First-principles data

The O-Si pair (O(N)–Si(B)) in c-BN (charge +1, spin 1/2, about Cs symmetry, nucleus: Si with 1 O at 1.66 Å and 3 N at 1.69 to 1.75 Å, part of the defect, 2.54 Å from the atom with the most spin) was studied in PBEsol on HSE06 geometries (remark: this charge is never the stable one), where its site spin magnetisation (Voronoi-cell integration) equals 0.149 electrons.